tetragonal tantalum phosphide (space group I41md), free-standing 1.14 nm thick (001) film, 8-atomic-layer slab, asymmetric termination, ordered H adsorption on the Ta-terminated top side at a coverage of 9 × 10¹⁴ atoms/cm² by r2SCAN -> vertical distance of hydrogen above the slab's uppermost atom 1.19 Å, minimum distance between adsorbed H and its nearest Ta neighbor 2.04 Å